According to r²SCAN, tetragonal intermetallic CrCoIr₂ (P4/mmm, #123) (remark: doubtful) has a longitudinal speed of sound in a polycrystal of 5.011 km/s, a transverse speed of sound in a polycrystal of 3.001 km/s and an elastic Debye temperature of 418.8 K.

At the GGA-PBEsol level, monoclinic nickel germanide (Ni₅Ge) (C2/m, #12) shows a longitudinal speed of sound in a polycrystal of 5.868 km/s, a transverse speed of sound in a polycrystal of 2.849 km/s and an elastic Debye temperature of 431.9 K.

According to GGA-PBEsol, triclinic Zn₃As₂O₈ (P1̄, #2) has a longitudinal speed of sound in a polycrystal of 4.841 km/s, a transverse speed of sound in a polycrystal of 2.514 km/s and an elastic Debye temperature of 364.1 K.

According to GGA-PBEsol, triclinic indium aluminum gallium selenide (In₂AlGaSe₄) (P1, #1) has a longitudinal speed of sound in a polycrystal of 2.746 km/s, a transverse speed of sound in a polycrystal of 1.539 km/s and an elastic Debye temperature of 172.7 K.

According to GGA-PBEsol, Mg3HgTe2Se2 (Cmm2) has a longitudinal speed of sound in a polycrystal of 3.524 km/s, a transverse speed of sound in a polycrystal of 1.667 km/s and an elastic Debye temperature of 179.6 K.

At the HSE level, orthorhombic intermetallic Ni₃Fe₃Cu₂ (Cmmm, #65) shows a longitudinal speed of sound in a polycrystal of 4.594 km/s, a transverse speed of sound in a polycrystal of 2.633 km/s and an elastic Debye temperature of 381.3 K.

According to GGA-PBEsol, TiRuFeGe (F-43m) has a longitudinal speed of sound in a polycrystal of 6.651 km/s, a transverse speed of sound in a polycrystal of 3.645 km/s and an elastic Debye temperature of 518.4 K.

At the EAM (force field) level, cubic intermetallic Ta₃Pt (Pm3̄n, #223) shows a longitudinal speed of sound in a polycrystal of 3.808 km/s, a transverse speed of sound in a polycrystal of 1.739 km/s and an elastic Debye temperature of 222.2 K.

According to PET-OMAD-S (machine-learned potential), Nb3Ga2C (P4132) has a longitudinal speed of sound in a polycrystal of 6.081 km/s, a transverse speed of sound in a polycrystal of 3.373 km/s and an elastic Debye temperature of 459.6 K.

According to GGA-PBEsol, tetragonal intermetallic ZrMnPt₂ (I4̄m2, #119) has a longitudinal speed of sound in a polycrystal of 4.632 km/s, a transverse speed of sound in a polycrystal of 2.355 km/s and an elastic Debye temperature of 313.3 K.

At the MACE-MPA-0+D3(BJ) (machine-learned potential) level, cubic inverse perovskite Ca₃SiO shows a longitudinal speed of sound in a polycrystal of 6.957 km/s, a transverse speed of sound in a polycrystal of 4.168 km/s and an elastic Debye temperature of 498.6 K.

At the SevenNet-0 (machine-learned potential) level, cubic lithium barium ruthenium oxide (LiBa₂RuO₆) (Fm3̄m, #225) shows a longitudinal speed of sound in a polycrystal of 4.867 km/s, a transverse speed of sound in a polycrystal of 2.595 km/s and an elastic Debye temperature of 361.9 K.